First-principles data

| crystal | symmetry | system | functional | remark | result | observed |
|---|---|---|---|---|---|---|
| trigonal Mg3 Pd2 Rh1 Y3 | P31m, #157 | neutral B_i defect, 27-atom cell | r2SCAN meta-GGA | - | largest shift of a host atom 0.236 Å | - |
| orthorhombic Nb2 Se8 Ta1 W1 | Pmm2, #25 | neutral Va_Nb defect (site 1 of 2), 48-atom cell | rVV10 | doubtful: this method may have relaxed the cell to another structure than the given one | density of states within about 0.4 eV of the Fermi level 0.581 states/eV per atom | - |
| monoclinic Ag2 Ga4 Sc3 | C2/m, #12 | (001) facet, 21.8 Å film | PET-OMAD-S (machine-learned potential) | - | surface energy 1.16 J/m² | - |
| orthorhombic Ni1 Pd2 Te2 | Ibam, #72 | (010) facet, 5.6 Å film | DFT (PBEsol) | - | surface energy 0.36 J/m² | - |
| tetragonal Ir8 Pt1 | I4/mmm, #139 | (100) facet, 12.2 Å film | HSE06 hybrid DFT | - | calculated band gap 0.00 eV | - |
| orthorhombic C4 Ge2 Si5 Sn1 | Pmm2, #25 | N_C defect (site 1 of 4), 1 in 16 | DFT (PBEsol) | - | density of states within about 0.4 eV of the Fermi level 0.175 states/eV per atom | - |
| half-Heusler LiMgN | - | (110) facet, 3.5 Å film | DFT-LDA | - | surface energy 1.35 J/m² | - |
| monoclinic Ga3 In1 Se4 | P2/m, #10 | - | PBEsol+D3(BJ) | - | electron effective mass 0.11 electron masses | - |
| tetragonal Ag1 Al3 Ni2 | P4/mmm, #123 | - | DFT-LDA | doubtful: it includes the strain energy of another functional's geometry | formation energy -0.49 eV per atom | - |
| monoclinic Sb1 Sc1 Se2 Te1 | Cm, #8 | atomically thin sheet, 2 layers | rVV10 | doubtful | electron affinity 4.68 eV | - |
| tetragonal Ag1 Au1 Ti2 Zn4 | P4/mmm, #123 | - | DFT (PBEsol) | - | lattice constant a 3.941 Å; lattice constant c 3.928 Å; density 9.011 g/cm³; mean distance to the nearest neighbour 2.780 Å; mean distance from Au to its 12 nearest neighbours 2.786 Å; mean distance from Ag to its 12 nearest neighbours 2.781 Å | - |
| LaScGa2 | Fm-3m | (110) surface, 5.0 Å film | DFT-LDA | - | calculated band gap 0.00 eV | - |
| RaWF6 | R-3m | - | r2SCAN meta-GGA | - | formation energy -3.11 eV per atom | - |
| trigonal Bi1 Co1 Cu1 Sn1 | P3m1, #156 | - | r2SCAN meta-GGA | - | lattice constant a 4.086 Å; lattice constant c 5.168 Å; density 10.01 g/cm³; mean distance to the nearest neighbour 2.564 Å; shortest distance between two atoms 2.497 Å | - |
| CaF2-type CoSi2 | - | Nb_Si defect, 1 in 16 | HSE06 hybrid DFT | - | substitution energy 0.63 eV | - |
| tetragonal Ag1 O4 V1 Zn1 | I-4, #82 | (100) facet, 10.1 Å film | PBEsol+U | - | electron affinity 4.44 eV | - |
| rhombohedral Bi1 Fe1 O3 | R-3, #148 | Sn_Bi defect, 1 in 8 | DFT (PBEsol) | - | substitution energy -0.37 eV | - |
| CdBiAsO5 | P-1 | - | DFT (PBEsol) | - | median energy of the optical transitions 6.780 eV | - |
| trigonal Ag2 Ba1 P2 Sr1 | P-3m1, #164 | Te_P defect, 1 in 8 | PET-OMat-S+D3(BJ) (machine-learned potential) | - | substitution energy -0.16 eV | - |
| tetragonal Al4 V2 Y1 | I4/mmm, #139 | (101) facet, 12.3 Å film | DFT (PBEsol) | - | work function 4.53 eV | - |
| cubic B3 Li1 N6 Sr4 | Im-3m, #229 | - | r2SCAN meta-GGA | - | lattice constant a 7.445 Å | a = 7.456 Å (cubic) |
| MgTl2SiSe4 | I-42m | P substituting for Se, 1 in 16 | HSE06 hybrid DFT | - | calculated widest gap near the Fermi level 0.941 eV; calculated gap between filled and empty levels 0.000 eV | - |
| A15 Mo3Ir | - | Pd_Mo defect, 1 in 24 | HSE06 hybrid DFT | doubtful: the cells may differ in a second way, such as a distortion that only some of them made, so their differences needn't come from the stated change | density of states within about 0.4 eV of the Fermi level 0.663 states/eV per atom | - |
| wurtzite ZnSe | P63mc, #186 | Fe_Zn defect, 25% Fe | r2SCAN meta-GGA | - | lattice constant a 4.000 Å; lattice constant c 6.593 Å; mean distance from the doped site to its 4 nearest neighbours 2.458 Å; change in volume per atom 0.342 % | - |